DFT results

## fcc Cu(111)/O/hcp Ru(0001) interface (14.9 interlayer atoms/nm²), layers listed bottom to top, 13:12 commensurate supercell, up to 1.4% strain, close-packed directions misaligned by 16° between successive crystals
r2SCAN results
remark: this method missed its lab check; an idealized interface
interface-stack work of separation, weakest plane: 0.93 J m-2

## the Σ27 (115)[1-10] symmetric tilt grain boundary in bcc Mo
RPBE results
remark: not checked against measurements
work of separation (W_sep): 3.86 J m-2

## Σ19 CSL symmetric tilt boundary on (331) with misorientation axis [1-10] in body-centred cubic W
r2SCAN results
remark: not checked against measurements
work of separation (W_sep): 4.85 J m-2

## Ir-Ir contact between fcc (111) faces with interfacial O at 3.5 at/nm², lower layer first, close-packed directions parallel, aligned electrodes
RPBE results
remark: the same calculation in r2SCAN missed its lab check; an idealized interface
interface-stack work of separation, weakest plane: 2.85 J m-2

## the Σ11 (77-1)/(-5-57)[1-10] asymmetric tilt grain boundary in fcc Cu
PBEsol results
remark: not checked against measurements; a lower structure may exist; the work of separation may be too high; may not be converged; may depend on the cell's size
work of separation (W_sep): 3.02 J m-2

## Σ65 (740)[001] symmetric tilt grain boundary in fcc Rh
PBEsol results
remark: not checked against measurements
work of separation (W_sep): 4.30 J m-2